Calculated properties

According to r²SCANh, a neutral O vacancy in Ge2OF4 (space group Cc) (28-atom cell) has a theoretical largest energy gap near the Fermi level of 4.625 eV and a theoretical energy gap between occupied and unoccupied states of 4.625 eV. According to HSE06, a substitutional In impurity at the Pb site in Cs1 F6 Na1 Pb1 (space group P312) (x_In = 16.7%) has a theoretical largest energy gap near the Fermi level of 5.158 eV, a theoretical energy gap between occupied and unoccupied states of 0.000 eV, a net magnetic moment of the simulation cell (spin only) of 1 μ_B and a largest local magnetic moment (spin contribution) of 0.163 μ_B. At the HSE06 level, Al1 Ga1 S2 Se1 (space group Cm) shows a theoretical largest energy gap near the Fermi level of 2.953 eV and a theoretical energy gap between occupied and unoccupied states of 2.953 eV. According to HSE06, Au1 K1 Te2 (space group P4/mbm) has a theoretical largest energy gap near the Fermi level of 1.375 eV and a theoretical energy gap between occupied and unoccupied states of 1.375 eV.